First-principles data

[RPBE ΔSCF on r2SCAN+rVV10 geometries] clean Ru(0001) surface, surface Ru atom (bonded to H and 9 Ru; level with the adsorbate-free surface's top heavy atom) beside reacted EtI (split into C2H5 (on Ru) and I (on Ru)), coverage 0.99 per nm² (remark: its lab check passed, but had no case like this; other products may be lower): core-level Ru 3d5/2 binding energy (from the Fermi level, calibrated to one measured line) = 279.67 eV, core-level Ru 3d5/2 binding-energy shift (relative to the substrate's own line) = -0.33 eV
[r2SCAN] c-Si, Te_Si–Au_Si center, net spin 2 μB at charge +1 and 1 μB at charge 0 (remark: the spin is unsure; this method missed its lab check): transition level above valence band (+1/0) = 0.29 eV, transition level below conduction band (+1/0) = 0.48 eV
[harmonic transition-state theory on rev-vdW-DF2] CHCCHO(ads) → CHCCO(ads) + H(ads) on the Cu(111) surface (remark: this method missed its lab check on barriers): log10 of the forward rate constant in s⁻¹ (200 °C) = 2.6, log10 of the forward rate constant in s⁻¹ (300 °C) = 4.6, log10 of the forward rate constant in s⁻¹ (400 °C) = 5.9, log10 of the backward rate constant in s⁻¹ (300 °C, per site at unit coverages) = 6.3, log10 of the reaction probability per collision from the gas (300 °C) = 0.0
[HSE06 on r2SCAN geometries] amorphous phase of In-Ga-Zn-O with 1:3:2 cation stoichiometry, O atom (bonded to 1 In, 1 Ga and 2 Zn; 3.67 Å from the defect) at interstitial H (charge -1; as a hydroxyl; nearest metals Ga at 2.3 Å, Zn at 2.6 Å, Ga at 2.7 Å, Zn at 2.9 Å and Zn at 3.3 Å) (remark: such values missed their lab check; a learned potential made the glass; metals trap two of the electrons, and in HSE06 such forms are almost never as stable as charge +1): quadrupole coupling C_Q of ¹⁷O = -2.80 MHz
[r2SCAN+rVV10 on rev-vdW-DF2 geometries] bare Mo(110) surface, ordered monolayer of the alkyne C8H6 (R-C≡CH → RCC* + ½ H2, R = phenyl), 3.58 molecules per nm², 1 per cell (remark: not checked against measurements): reaction energy per molecule (from the uncoated surface and the gas, negative if favourable) = -4.06 eV, work function of the uncoated surface = 4.76 eV
[RPBE//r2SCAN+rVV10] clean W(110) surface, acetone adsorbed, 1.13 nm² cell (remark: not checked against measurements; the adsorbed molecule has a nearly broken bond): molecular adsorption energy (negative if bound) = -0.70 eV
[ωB97M(2)//PBE0-D3(BJ)] gas-phase reaction WBr6 + H2O → WBr5(OH) + HBr (remark: not checked against measurements): reaction enthalpy at 298 K = -4.3 kJ/mol
[transition-state theory on r2SCAN+rVV10] bare noncrystalline HfO2, reaction SiMe3(NMe2) → SiMe3* + NMe2* (SiMe3(NMe2) = (dimethylamino)trimethylsilane), 1.19 nm² cell, gas at 10 Pa (remark: this method missed its lab check on sticking probabilities; a lower path may exist; one patch of a glass that a learned potential made): log10 of the net rate per site in s⁻¹, ignoring competing reactions (150 °C) = 2.0, log10 of the net rate per site in s⁻¹, ignoring competing reactions (250 °C) = 3.6, log10 of the net rate per site in s⁻¹, ignoring competing reactions (350 °C) = 3.5, log10 of the net rate per site in s⁻¹, ignoring competing reactions (450 °C) = 2.6
[ωB97M-V//ωB97X-D3(BJ)] the gas-phase addition VOCl3 + BH3 → VH(BH2O)Cl3: Eckart tunneling factor at the highest transition state (100 °C) = 1, Eckart tunneling factor at the highest transition state (200 °C) = 1, Eckart tunneling factor at the highest transition state (300 °C) = 1, Eckart tunneling factor at the highest transition state (400 °C) = 1
[transition-state theory on optB88-vdW//r2SCAN+rVV10] SiOCH, modeled as methylated amorphous SiO2 with 2.8 Si-CH3 and 1.4 OH per nm², C6H6 adsorbed, 1.45 nm² cell (remark: not checked against measurements; one patch of a glass that a learned potential made; the slab may have a lower form): Arrhenius activation energy of molecular desorption (250 °C) = 0.64 eV, log10 of the rate constant of molecular desorption in s⁻¹ (150 °C) = 7.4, log10 of the rate constant of molecular desorption in s⁻¹ (250 °C) = 8.9, log10 of the rate constant of molecular desorption in s⁻¹ (350 °C) = 9.8, log10 of the rate constant of molecular desorption in s⁻¹ (450 °C) = 10.5
[scalar-relativistic Hartree-Fock] isolated neutral Mn–Nb atom pair, lowest electronic state found, head-on collision, by centre-of-mass energy (remark: not checked against measurements): distance of closest approach (at 10 eV) = 1.575 Å, distance of closest approach (at 30 eV) = 1.269 Å, distance of closest approach (at 100 eV) = 1.004 Å, distance of closest approach (at 300 eV) = 0.798 Å, distance of closest approach (at 1000 eV) = 0.591 Å, distance of closest approach (at 3000 eV) = 0.4094 Å
[PBEsol] defect-pyrochlore polymorph of CdTiO3, stress-free (remark: not checked against measurements; the defect-pyrochlore cell is probably only metastable; the defect-pyrochlore cell's phonons weren't tested): energy relative to the perovskite phase = 1447.8 meV per formula unit
[r2SCAN+rVV10] Cu2O(100) with 5.6 bridging OH per nm² (a model of copper's native oxide), reaction O-H* + HfCp2Cl2 → O-Hf(C5H5)2Cl* + HCl (HfCp2Cl2 = dichlorobis(cyclopentadienyl)hafnium), 1.43 nm² cell: length of the new Hf-O bond in the product = 1.95 Å
[LAK on r2SCAN geometries] amorphous In-Ga-Zn oxide (In:Ga:Zn = 2:1:1), H atom (neighbours Zn at 1.66 Å (which has 3 O), In at 1.82 Å (4 O); nearest O at 2.37 and 2.72 Å) at an O vacancy holding one H (charge -1; as H on metal; the missing O was bonded to 3 In and 1 Zn; nearest metals Ga at 1.6 Å, In at 1.7 Å, In at 2.4 Å, Zn at 3.0 Å and In at 3.6 Å) (remark: such values missed their lab check, which had only other elements; a learned potential made the glass; metals trap two of the electrons, and in HSE06 such forms are almost never as stable as charge +1): quadrupole coupling C_Q of ²H = 0.064 MHz, field-gradient asymmetry η = 0.45
[r2SCAN+rVV10] TiO2 (anatase, 8 f.u. cell, 2 Te in place of Ti), one quasi-random cell, stress-free, space group P-1 (remark: not checked against measurements): share of O in the valence band edge = 0.80, share of Te in the valence band edge = 0.15, share of Ti in the valence band edge = 0.05, share of Ti in the conduction band edge = 0.95, share of O in the conduction band edge = 0.05
[r2SCAN+rVV10] one Na atom on free-standing monolayer InSe with one Se vacancy in the upper face, where it lands from above, in a periodic sheet of 63 atoms: highest filled level relative to the vacuum (on the atom's side) = -4.20 eV, lowest empty level relative to the vacuum (on the atom's side) = -3.71 eV
[collision theory for hard spheres 5 Å across] metathesis reaction RhCl(PF3)2 + AlI3 → RhI(PF3)2 + AlClI2 in the gas phase (remark: not checked against measurements; no saddle was found, and the real rate may be far lower; the pair may be trapped as a complex): log10 of an upper bound on the rate constant in cm³ molecule⁻¹ s⁻¹ (100 °C, high-pressure limit) = -9.8, log10 of an upper bound on the rate constant in cm³ molecule⁻¹ s⁻¹ (200 °C, high-pressure limit) = -9.7, log10 of an upper bound on the rate constant in cm³ molecule⁻¹ s⁻¹ (300 °C, high-pressure limit) = -9.7, log10 of an upper bound on the rate constant in cm³ molecule⁻¹ s⁻¹ (400 °C, high-pressure limit) = -9.7
[rev-vdW-DF2] surface-bound atomic hydrogen on platinum (111), 2.1 H atoms/nm², most stable site: vibrational frequency of H in the fixed host (lowest of three modes) = 364 cm⁻¹, vibrational frequency of H in the fixed host (middle of three modes) = 375 cm⁻¹, vibrational frequency of H in the fixed host (highest of three modes) = 2211 cm⁻¹
[HSE06] B-Ta2O5 [C2/c], interstitial Ag (remark: a lower state may be missing; less sure for a partly filled d or f shell; a charge may not be stable; an unsure finite-size correction; the carriers may be the host's own; the host's gap is unsure; this method missed its lab check): transition level above valence band (+5/+4) = 0.27 eV, transition level below conduction band (+5/+4) = 4.49 eV
[LAK on r2SCAN geometries] amorphous Ga-Zn-O with Ga:Zn = 1:2, Zn atom (neighbours O at 1.96, 1.98, 2.00 and 2.21 Å; nearest metal Ga at 2.88 Å; 2.46 Å from the defect) at an O vacancy (charge +1; the missing O was bonded to 2 Ga and 1 Zn; nearest metals Ga at 1.7 Å, Zn at 1.9 Å, Zn at 2.5 Å, Ga at 3.2 Å and Zn at 3.6 Å) (remark: not checked against measurements; a learned potential made the glass; the isotropic part lacks core polarization; this form is never the stable one in HSE06): isotropic ⁶⁷Zn hyperfine coupling = 6.9 MHz, principal ⁶⁷Zn hyperfine value (smallest in size) = 5.1 MHz, principal ⁶⁷Zn hyperfine value (middle in size) = 5.6 MHz, principal ⁶⁷Zn hyperfine value (largest in size) = 10.1 MHz
[r2SCAN] TaN [P-6m2], WC-type structure, in tension along [10-11], other stresses relaxed: transverse strain (along [-12-10], at 12.5% tensile strain) = -2.0 %, transverse strain (along [-12-10], at 13.8% tensile strain) = -2.1 %, transverse strain (along [-12-10], at 15% tensile strain) = -2.2 %
[r2SCAN+rVV10] Al-doped m-ZrO2 (P21/c), 6.25 cat% Al, with 1.56% compensating O vacancies, clamped to the polar phase's (001) plane at +2% biaxial strain, in its own lowest orientation, one quasi-random Zr30Al2O63 cell: effective coordination number of Al = 5.1, mean bond length of Al = 1.917 Å, effective coordination number of Zr = 6.5, mean bond length of Zr = 2.132 Å, effective coordination number of O = 3.3, mean bond length of O = 2.118 Å
[r2SCAN with HSE06 band edges] tetragonal BaTiO3, Ni_Ba defect (remark: the perfect host is probably unstable at 0 K; this method missed its lab check on levels): zero phonon line (electron capture at charge +1) = 1.74 eV, relaxation energy (electron capture at charge +1) = 0.85 eV, mean phonon energy (electron capture at charge +1) = 65 meV, lower bound on the Huang Rhys factor (electron capture at charge +1) = 13.2, classical barrier to nonradiative capture (electron capture at charge +1) = 0.23 eV, emission width at 300 K (electron capture at charge +1) = 0.60 eV
[B3LYP-D4/C-PCM] HF-induced Ge-Ge bond breaking in GeHF2-GeH3 (a germanium cluster model) in water, 3 further explicit waters, etchant at 1 mol/L, associative path (remark: this method missed its lab check; the vibrations don't confirm a saddle; ωB97M-V's barriers for Ge and SiGe are far above those from measured etch rates): Gibbs energy rise at 25 °C (between the two points that set ωB97M-V's barrier) = 186.6 kJ/mol
[rev-vdW-DF2] splitting of chemisorbed TaF4 into adsorbed TaF3 and a fluorine adatom on Al-terminated Al3Ta(110): Ta-F distance in the transition state (breaking bond) = 2.75 Å, magnitude of the transition state's imaginary frequency (rigid slab) = 79 cm-1, net Bader charge on the adsorbate in the transition state = -2.10 e, zero-point correction to the forward barrier = 0.00 eV
[B3LYP-D4/C-PCM] intermediate in the aqueous cleavage of the In-N bond of In(OH)F(H2O)-NHIn(OH)2(H2O) (a cluster model of InN) by HF with H3O⁺, 3 further explicit waters, etchant at 1 mol/L, its parts already together, a path on which the metal first binds the new group; at this point: with the bond whole and a new group other than water on the metal: In-N distance (bond to the leaving group) = 2.191 Å
[B3LYP-D4/C-PCM with no outer waters] [Ti(H3SiO4)(OH)(H2O)4]²⁺(aq), octahedral, singlet, ligand bound by 1 O, protonated at O ×3; ligand, in any protonation state: silicate: bond length from Ti to the ligand's O = 1.790 Å, bond length from Ti to hydroxide = 1.771 Å, shortest bond length from Ti to water = 2.055 Å, longest bond length from Ti to water = 2.152 Å
[binary-encounter-Bethe (BEB) theory on Hartree-Fock orbitals with an ωB97M-V threshold] gaseous Sn(OH), name: hydroxotin (remark: not checked against measurements): peak total electron-impact ionization cross section = 6.27 Å², electron energy at the peak of the ionization cross section = 59 eV
[optB88-vdW on rev-vdW-DF2 geometries] bare wurtzite ZnO(10-10), ordered monolayer of the thiol C8H18S (R-SH → RS* + H*, R = octyl, H* on a surface anion), 4.47 molecules per nm², 3 per cell (remark: not checked against measurements): reaction energy per molecule (from the uncoated surface and the gas, negative if favourable) = -2.66 eV
[ωB97M(2)//PBE0-D3(BJ)] gas-phase reaction Hf(N(CH3)2)3Cp → Hf(N(CH3)2)2Cp + N(CH3)2 (remark: not checked against measurements): reaction enthalpy at 298 K = 383.1 kJ/mol
[DD-r2SCAN] hafnon (HfSiO4), Vac_Hf defect, net spin 1 μB at charge -3 and 0 μB at charge -4 (remark: one charge is never the lowest (negative U); such values missed their lab check): vertical emission energy if radiative (electron capture at charge -3) = 4.14 eV, vertical photoionization energy (electron release from charge -4) = 7.12 eV, vertical emission energy if radiative (hole capture at charge -4) = 1.46 eV, vertical photoionization energy (hole release from charge -3) = 4.45 eV
[PBE0-D3(BJ)] gas-phase reaction Mg(NEtMe)2 + NH3 → Mg(NH2)(NEtMe) + HNEtMe: magnitude of the transition state's imaginary frequency = 1225 cm-1, N-H distance in the transition state (breaking bond) = 1.277 Å, Mg-N distance in the transition state (breaking bond) = 2.062 Å, N-H distance in the transition state (forming bond) = 1.358 Å, Mg-N distance in the transition state (forming bond) = 2.065 Å